Calculated properties

adsorbed SiCl3CH3 on the silicon-terminated (210) surface of TiSi (indexed with b < c < a) by rev-vdW-DF2 → shortest adsorbate-to-substrate Cl–Ti bond distance 2.70 angstrom, length of the C–H bond in the adsorbed state 1.10 angstrom, length of the C–Si bond in the adsorbed state 1.84 angstrom, longest Si-Cl bond length in the adsorbate 2.11 angstrom
clean anatase TiO2(101) with adsorbed Si2Cl6, adsorbed as the whole molecule, 0.86 per square nanometre by r2SCAN+rVV10 (remark: at best metastable, as a reacted form is lower in r2SCAN+rVV10) → shortest Cl(adsorbate)-Ti(surface) bond length 2.87 angstrom, maximum change in Si–Si bond length upon adsorption 0.043 angstrom, largest change in Si–Cl bond distance upon adsorption 0.025 angstrom
HCl on bare TiN(111) (Ti termination), adsorbed as the whole molecule, 1.08 per square nanometre by RPBE (remark: the slab's magnetism is unchecked; at best metastable, as a reacted form is lower in r2SCAN+rVV10) → shortest Cl(adsorbate)-Ti(surface) bond length 2.81 angstrom